First-principles data

r2SCAN+rVV10 run on GaInTe in P3m1 finished: calculated band gap Eg = 0.00 eV
HSE06 run on Sm2(SeO3)3 in P-1 (remark: 4f levels left out) finished: calculated band gap Eg = 5.30 eV
HSE06 run on CdTl2GeSe4 in I-42m finished: calculated band gap Eg = 1.12 eV; vs lab value: band gap 1.71 eV (tetragonal)
r²SCAN run on Ga2NiGd in Cmcm finished: calculated band gap Eg = 0.00 eV